First-principles data

initially bare Rh(100), after adsorbing 0.9 Cl per nm², 1.15 nm² cell / r2SCAN+rVV10 (remark: its electronic state is in doubt; this method missed its lab check on level shifts) / φ 5.16 eV / change in work function from the unmodified surface -0.04 eV
tetragonal AlTi [P4/mmm], freestanding 2.95-nm-thick (110)-oriented thin film, indices of the four-atom cell, 21 atomic layers, both faces Al-terminated / DFT (r2SCAN) (remark: this method missed its lab check on elements' work functions; magnetic here, unlike the bulk, perhaps spuriously) / electron work function 4.22 eV
initially bare Nb(110), after adsorbing 1.1 I per nm², 0.92 nm² cell / RPBE//r2SCAN+rVV10 (remark: r2SCAN+rVV10 missed its lab check on level shifts) / φ 4.15 eV / change in work function from the unmodified surface -0.24 eV
cubic TaN [Fm-3m], freestanding 0.22-nm-thick (100)-oriented thin film, 1 atomic layer / DFT (r2SCAN) (remark: this method missed its lab check on elements' work functions; magnetic here, unlike the bulk, perhaps spuriously) / electron work function 3.98 eV
H-adsorbed Au(100) (θ = 17.8 H/nm², initially adsorbate-free surface), 1.34 nm² cell / r2SCAN+rVV10 (remark: a rebuilt layer, which a real surface needn't reach; this method missed its lab check on level shifts) / φ 4.93 eV / change in work function from the unmodified surface -0.19 eV